DFT results

We ran PBEsol ΔSCF on HSE06 geometries on a Hf atom (bonded to 6 O at 1.99 to 2.24 Å; 2.1 Å from the defect's centre; 1.1 Å into the monoclinic HfO2 from the interface) at an O vacancy (charge +2; 0.6 Å into the amorphous SiO2 from the interface) in a stack of monoclinic HfO2(001) on amorphous SiO2 (remark: atoms' shifts narrowly missed their lab check; one small model of the interface; the frozen core made Hf's shifts 21% too large in test molecules) and found that its E_B(Hf 4f, with defect) − E_B(Hf 4f, same atom without defect) is 0.87 eV, its initial-state Hf 4f binding energy shift relative to the same atom in the defect-free structure is 0.92 eV and its core-hole screening contribution to the Hf 4f shift with respect to the same atom in the absence of the defect is -0.05 eV.